Simulation summary

Formula	Space group	Functional	Result
hexagonal Ti9Mo3Si4B2	No. 189	r²SCAN	shear modulus 95 GPa; Young's modulus 242 GPa
tetragonal Cs2CuAlCl6	No. 121	GGA-PBE	formation energy -1.6 eV/atom
cubic Li2EuSn	No. 225	r²SCAN	formation energy -0.6 eV/atom
monoclinic Na2CdO2	No. 9	r²SCAN	energy above competing phases 28 meV/atom